HSE06 gives F on O's site in amorphous InGaZnO4 (cooled at 3 K/ps) (at an O site originally bonded to Ga at 1.90 Å, Zn at 1.92 Å, Zn at 2.01 Å, In at 2.30 Å, Fermi level at the conduction band minimum, against ½F2 and ½O2) (remark: a learned potential made the glass; not checked against measurements; one site in one model) a formation energy at charge +1 of -0.51 eV. HSE06 + one-dimensional multiphonon theory predicts that interstitial C in α-Al2O3 (R-3c) (net spin 1 μB at charge +3 and 0 μB at charge +2) (remark: the same atoms are lower as another defect; the repulsion is overstated; such values missed their lab check badly, and real capture can be far faster) has a direct non-radiative multiphonon capture cross-section for holes at room temperature, defect initially in charge state +2 of 7.5e-20 cm², a direct non-radiative multiphonon capture cross-section for holes at 150 K, defect initially in charge state +2 of 2.1e-21 cm², a direct non-radiative multiphonon capture cross-section for holes at 450 K, defect initially in charge state +2 of 3.7e-19 cm², a direct multiphonon hole capture coefficient at room temperature for the defect in charge state +2 of 6e-13 cm³/s and a local Arrhenius activation energy of the cross-section for capturing a hole at charge +2, near 300 K of 0.11 eV. r2SCAN with HSE06 band edges predicts that N at the O position (NO) in monoclinic Ga<sub>2</sub>O<sub>3</sub> (4i Wyckoff site, 3 Ga neighbours, mean distance 1.87 Å) (remark: such peaks were too low in GaN; this method missed its lab check on levels) has a free-to-bound emission peak (radiative hole capture, initial q = -1) of 2.03 eV. PBEsol ΔSCF on HSE06 geometries gives an Al atom (bonded to 4 O at 1.71 to 1.82 Å; 2.8 Å from the defect's centre; 3.0 Å into the amorphous Al2O3 from the interface) at an O vacancy with added H (charge +1; 0.3 Å into the amorphous Al2O3 from the interface) in a stack of all-amorphous Al<sub>2</sub>O<sub>3</sub>-on-SiO<sub>2</sub> stack (remark: atoms' shifts narrowly missed their lab check; one small model of the interface; includes a wider rearrangement of the stack; the frozen core made Al's shifts 12% off in test molecules) a ΔBE(Al 2p) vs. the interior mean of defect-free amorphous Al<sub>2</sub>O<sub>3</sub> of 0.62 eV, a ΔE<sub>init</sub>(Al 2p) relative to the mean binding energy inside defect-free a-Al<sub>2</sub>O<sub>3</sub> of 0.54 eV and a core-hole relaxation contribution to the Al 2p chemical shift vs. the defect-free a-Al<sub>2</sub>O<sub>3</sub> interior average of 0.08 eV. PBEsol on r2SCAN geometries gives Co at the N position (CoN) in ZrN (No. 225) (Δμ<sub>i</sub> ≤ 0 and vacancy E<sub>f</sub> ≥ 0 as the only bounds on the rich limits, no limits from other compounds) (remark: not checked against measurements) a heat of solution of bulk cobalt at the Zr-rich limit of 1.87 eV and a heat of solution of bulk cobalt at the N-rich limit of 4.84 eV. HSE06 predicts that Cr at the Li position (CrLi) in ferroelectric LiNbO<sub>3</sub> (remark: less sure for a partly filled d or f shell; an unsure finite-size correction; the host's gap is unsure; this method missed its lab check) has a (5+/4+) level relative to the valence band maximum of 0.81 eV and a (5+/4+) level's depth below the conduction band minimum of 4.42 eV. r2SCAN ΔSCF gives the Zr–S complex (ZrSi–SO) in quartz (SiO<sub>2</sub>) (No. 154) (charge 0, atom: Zr with 3 O at 1.93 to 1.94 Å and 1 S at 2.40 Å, part of the defect) (remark: such values missed their lab check, which had only other elements) a Zr 3d XPS chemical shift vs. Zr on the Si site (q = 0) of -0.29 eV, a Zr 3d initial-state CLS vs. Zr_Si (q = 0) of 0.09 eV and a final-state screening term in ΔE<sub>B</sub>(Zr 3d) relative to Zr_Si(q = 0) of -0.38 eV. unimolecular rate theory on PBE0-D3(BJ) predicts that gaseous Ru(PhEt)(chd) (10 Pa in 100 Pa of N2, PhEt: ethylbenzene, chd: 1,3-cyclohexadiene) (remark: the same calculation in ωB97M-V missed its lab check on main-group rates; faster routes may be missing) has a lg(k<sub>upper</sub> / s⁻¹) at 100 °C, one-step unimolecular decomposition, sum over channels of -22.3, a lg(k<sub>upper</sub> / s⁻¹) at 200 °C, one-step unimolecular decomposition, sum over channels of -13.3, a lg(k<sub>upper</sub> / s⁻¹) at 300 °C, one-step unimolecular decomposition, sum over channels of -7.5, a lg(k<sub>upper</sub> / s⁻¹) at 400 °C, one-step unimolecular decomposition, sum over channels of -3.4 and a T(k<sub>tot</sub>,upper = 0.01 s⁻¹) for one-step unimolecular decomposition of 445 °C. optB88-vdW//rev-vdW-DF2 gives the reaction Ir(acac)(CO)2(g) + 3 NH3(g) → Ir(s) + 3 HCN(g) + 4 CO(g) + 13/2 H2(g) (acac: acetylacetonate) (remark: this method missed its lab check, putting depositions too far uphill) a ΔE<sub>el</sub> for the reaction of 10.50 eV, a reaction free energy at 200 °C with each gas at 1 bar of 2.53 eV, a reaction free energy at 300 °C with each gas at 1 bar of 1.23 eV and a reaction free energy at 400 °C with each gas at 1 bar of -0.08 eV. r2SCAN-D4//ωB97X-D3(BJ) gives the reaction SiH<sub>2</sub>Cl<sub>2</sub>(g) + e⁻ → SiHCl<sub>2</sub>⁺(g) + H(g) + 2e⁻ (remark: not checked against measurements) a thermochemical threshold at 0 K of 11.60 eV. RPBE//rev-vdW-DF2 gives Nb<sub>7</sub>P<sub>4</sub> (No. 12) (remark: not checked against measurements) a formation free energy at 200 °C with harmonic phonons, referenced to solid Nb and black phosphorus of -0.857 eV/atom, a formation free energy at 300 °C with harmonic phonons, referenced to solid Nb and black phosphorus of -0.850 eV/atom and a formation free energy at 400 °C with harmonic phonons, referenced to solid Nb and black phosphorus of -0.844 eV/atom. ωB97M-V//ωB97X-D3(BJ) gives the gas-phase dissociation Mg(OMe) → Mg + OCH3 (remark: not checked against measurements) a bond dissociation energy D_0 of 2.22 eV. ωB97M-V without VV10//ωB97X-D3(BJ) predicts that gaseous Al(GeH3)Cl2 (name: dichloro(germyl)aluminium) has a permanent electric dipole moment of 1.33 D. r2SCAN+rVV10 predicts that a neutral Al atom on Si's site in hydrogen-covered silicon (111) surface (cell cross-section 1.15 nm² parallel to the surface) (remark: this method missed its lab check) has a segregation energy from the eighth atomic layer to the top atomic layer (negative if favourable) of 0.10 eV, a segregation energy from the eighth atomic layer to the second atomic layer (negative if favourable) of 0.10 eV, a segregation energy from the eighth atomic layer to the third atomic layer (negative if favourable) of -0.04 eV, a segregation energy from the eighth atomic layer to the fourth atomic layer (negative if favourable) of 0.00 eV and a segregation energy from the eighth atomic layer to the top atomic layer, with that site's H gone to the gas as ½ H2 (negative if favourable) of 0.11 eV. PBEsol + Landauer transport gives Ni at the Σ11 [1-10] symmetric tilt grain boundary with (113) boundary plane in fcc Cu (replacing Cu, 3.14 solute atoms per nm²) (remark: the same calculation in r2SCAN missed its lab check on pure metals' clean boundaries; the solute hardly binds there; the solute's site lies off the boundary plane; may not be converged) an excess specific resistance relative to the clean boundary of 0.050 fΩ m², a Sharvin-corrected specific resistance of 0.115 fΩ m², an average reflection probability R of 11.6 % and an area-normalized Landauer conductance of 1.005 ×10¹⁵ S/m². rev-vdW-DF2 gives the reaction Rh(MeCp)* → Rh(cyclo[C(CH2)CHCHCHCH])* + H* on Rh(211) (remark: this method puts whole depositions too far uphill) a reaction energy at infinite separation of the adsorbed species of -0.37 eV. transition-state theory on ωB97M-V//r2SCAN+rVV10 predicts that the ligand transfer F* + SiCl2(CH3)2 → Cl* + SiFCl(CH3)2, which hands Cl to a top Sc atom (originally bonded to 5 F) on ScF<sub>3</sub>(100) surface at its five-coordinated site (simulation cell with a 1.62 nm² cross-section parallel to the surface) (remark: r2SCAN+rVV10 missed its lab check on barriers) has a log10 of the reaction rate per free site (s⁻¹) from the gas at 1 Torr and 150 °C of 2.4, a log10 of the reaction rate per free site (s⁻¹) from the gas at 1 Torr and 250 °C of 1.7, a log10 of the reaction rate per free site (s⁻¹) from the gas at 1 Torr and 350 °C of 1.3, a log10 of the kinetic constant in s⁻¹ for the adsorbed molecule passing over the barrier at 150 °C of 4.0, a log10 of the kinetic constant in s⁻¹ for the adsorbed molecule passing over the barrier at 250 °C of 5.3 and a log10 of the kinetic constant in s⁻¹ for the adsorbed molecule passing over the barrier at 350 °C of 6.2. ωB97X-D3(BJ) gives gaseous MnBr(CO)2⁺ (sextet, cation of: bromodicarbonylmanganese) a Mn–Br separation of 2.271 angstrom, a distance from central Mn to ligand C of 2.285 angstrom, a smallest angle subtended at manganese by its bromine and carbon neighbours of 121 degrees, a maximum Br-Mn-C angle of 123 degrees and a C-Mn-C bond angle of 116 degrees. transition-state theory on optB88-vdW//r2SCAN+rVV10 predicts that the reaction [C2H3O2]* + Mo(C6H6)2 → [C2H3O2]Mo(C6H6)* + C6H6 at a full inhibitor layer of acetic acid (bound by AcOH → C2H3O2* + ½ H2; 5.6 per nm²), less one molecule per cell, on bare TiN(100) (1.78 nm² cell, gas at 10 Pa) (remark: not checked against measurements; from a constrained structure, not a true saddle; with estimated vibrations) has an activation energy of the reaction from the adsorbed state, from the local Arrhenius slope at 250 °C of 3.42 eV and a common logarithm of the forward reaction rate coefficient (per second, from the adsorbed state) at 250 °C of -20.2. rev-vdW-DF2 gives free-standing monolayer antimonene (buckled honeycomb) (remark: such values missed their lab check) a VBM w.r.t. vacuum of -4.96 eV. r2SCAN ΔSCF on r2SCAN+rVV10 geometries gives a C atom (bonded to 3 H and Zn; one of 2 alike) of intact adsorbed ZnMe2 on bare RuAl(110) (coverage 1.00 per nm²) (remark: not checked against measurements; at best metastable, as a reacted form is lower) a core-level C 1s binding-energy shift (relative to C bonded to 3 H and Zn in gaseous ZnMe2, after adding the adsorbate-free surface's work function) of -1.59 eV, an initial-state part of the C 1s shift (relative to C bonded to 3 H and Zn in gaseous ZnMe2, after adding the adsorbate-free surface's work function) of 1.18 eV and a final-state (screening) part of the C 1s shift (relative to C bonded to 3 H and Zn in gaseous ZnMe2, after adding the adsorbate-free surface's work function) of -2.77 eV. r2SCAN+rVV10 gives the methanol/Ni(111) adsorption system with a clean substrate surface (molecular adsorption, coverage 1.20 nm⁻²) a min. d(O–Ni), adsorbate O to surface Ni of 2.08 angstrom, a largest change in C-O bond length on adsorption of 0.021 angstrom, a largest change in O-H bond length on adsorption of 0.008 angstrom and a largest change in C-H bond length on adsorption of -0.004 angstrom. r2SCAN-D4//PBE0-D3(BJ) predicts that the gas-phase reaction GeMe3(OiPr) → GeMe3(OH) + propene (remark: not checked against measurements) has an enthalpy of activation at 298 K (one step) of 238.9 kJ mol⁻¹. ωB97M-V//ωB97X-D3(BJ) gives gaseous HfCl3(NH2) (name: amidotrichlorohafnium) a Hf(5d) character of the attached electron's orbital at the anion's equilibrium geometry of 58 %, a Hf(6s) character of the attached electron's orbital at the anion's equilibrium geometry of 27 %, a Cl(3p) character of the attached electron's orbital at the anion's equilibrium geometry of 5 %, a fraction of the relaxed anion's excess-electron orbital outside the occupied free-atom shells of 8 % and an RMS orbital radius of the additional electron in the relaxed negative ion of 1.8 angstrom. CCSD(T)//ωB97X-D3(BJ) predicts that the gas-phase dissociation EtCHO → CH3CHCHO + H (parent molecule: propanal) (remark: not checked against measurements) has a bond dissociation energy D_0 of 3.84 eV. r2SCAN on HSE06 geometries predicts that substitutional Cu (CuSi) in diamond cubic Si (No. 227) (q = 0, S = 1/2, approximate Cs symmetry) (remark: not the lowest state that a search found; not HSE06's ground state; may be spin-contaminated; sensitive to the k-mesh) has a sum of Cu atomic spin populations of 0.17 electrons and a sum of Si atomic spin populations of 0.83 electrons. ωB97X-D3(BJ) predicts that gaseous ScCl3(C2H4)⁻ (doublet, anion of: trichloro(ethylene)scandium) has a Cl-Sc-Cl bond angle (min.) of 108 degrees and a widest Cl–Sc–Cl angle of 117 degrees. binary-encounter-Bethe (BEB) theory on Hartree-Fock orbitals with an ωB97M-V threshold predicts that gaseous VO(NH2) (name: amidooxovanadium) (remark: not checked against measurements; its ionization threshold is unsure; Hartree-Fock's electronic state may differ from DFT's) has a total ionization cross section at an incident electron energy of 10 eV of 0.172 Å², a total ionization cross section at an incident electron energy of 12 eV of 0.463 Å², a total ionization cross section at an incident electron energy of 15 eV of 1.32 Å², a total ionization cross section at an incident electron energy of 20 eV of 2.96 Å², a total ionization cross section at an incident electron energy of 30 eV of 5.17 Å² and a total ionization cross section at an incident electron energy of 50 eV of 7.10 Å². PBE0-D3(BJ)//ωB97X-D3(BJ) gives the reaction ZrCl<sub>2</sub>I(g) + e⁻ → ZrClI⁺(g) + Cl(g) + 2e⁻ (remark: not checked against measurements) a thermochemical threshold at 0 K of 12.27 eV. HSE06 on r2SCAN+rVV10 geometries predicts that a free-standing (100) film of 6 cation layers cut from antipolar orthorhombic (Pbca) HfO2 (indexed on a 10.0 × 5.2 × 5.0 Å cell, with 1 H2O taken up on each face per 26 Å² cell) (remark: not checked against measurements) has a ΔE vs. bulk m-phase (P21/c) and free H<sub>2</sub>O at 0 K of 287.2 meV per cation and an energy of the parent bulk crystal relative to the bulk monoclinic (P21/c) phase of 57.8 meV per cation. LAK on r2SCAN geometries predicts that an O atom (bonded to 1 In and 3 Zn; 3.63 Å from the defect) at an O vacancy (charge +2; the missing O was bonded to 2 In and 2 Zn; nearest metals In at 2.2 Å, Zn at 2.3 Å, Zn at 2.4 Å, In at 2.6 Å and Zn at 3.4 Å) in non-crystalline In-Zn oxide of metal composition In:Zn = 1:2 (remark: such values missed their lab check; a learned potential made the glass; includes a lasting rearrangement of the glass) has a C_Q(¹⁷O) of 2.74 MHz. HSE06 gives an O vacancy defect (VO) in zircon-type HfSiO<sub>4</sub> (total magnetic moment 1 μB for q = -1 and 0 μB for q = -2) (remark: one charge is never the lowest (negative U); the spin is unsure; a lower electronic state was found; such values missed their lab check) a PL FWHM (0 K, hole capture, initial charge -2) of 0.51 eV.